When Hf2SnS5Se in Cm is calculated with r2SCAN+rVV10 (remark: doubtful: it includes the strain energy of another functional's geometry), the ΔE_f is -1.4 eV atom⁻¹.
When Sc3InGa2Al4N10 in C2 is calculated with HSE06, the ΔE_f is -1.2 eV atom⁻¹.
When KSr2RuO5 in Immm is calculated with r2SCAN (remark: not the ground state), the ΔE_f is -2.2 eV atom⁻¹.
When Ca2Pd2Ge in C2/c is calculated with MACE-MPA-0 (machine-learned potential), the ΔE_f is -0.8 eV atom⁻¹.